Computed values

Zr4Ir2N (Fd-3m), (311) surface; r2SCAN meta-GGA; γ$_{surf}$ 2.18 J/m²
dimolybdenum trioxide (Mo$_2$O$_3$) (R$\bar{3}$c); r2SCAN meta-GGA; particle elongation (Gibbs–Wulff construction) 1.09; equilibrium crystal shape (ECS) flatness 1; area fraction of the dominant facet family in the Wulff shape 51 %; ⟨γ⟩_Wulff 2.04 J/m²; formation energy of a 5 nm nanoparticle -1.702 eV atom⁻¹; particle sphericity from the Wulff construction 0.939
ordered BeGe$_{0.5}$Si$_{0.5}$P$_2$ (I$\bar{4}$); r2SCAN meta-GGA; ε$_∞$ (r2SCAN) 9.15
Mg$_2$In$_2$S$_5$ (0001) surface (P$\bar{3}$m1); r2SCAN+rVV10; ionization energy 5.98 eV